First-principles data

Compound	Case	Functional	Remark	Activation barrier relative to the adsorbed reactant [eV]
*Si2H6 → *SiH3SiH2 + *H on Rh(211) predosed with chlorine to 5.6 atoms nm⁻²	simulation cell of 1.07 nm² in the surface plane	rev-vdW-DF2	this method missed its lab check on clean surfaces' barriers; an adsorbed state may be short-lived; only a state on top of the layer, and a chemisorbed one may have been missed; it may split as it lands; the saddle has no imaginary mode on a rigid slab; the saddle is mainly another motion than the bond's breaking	0.09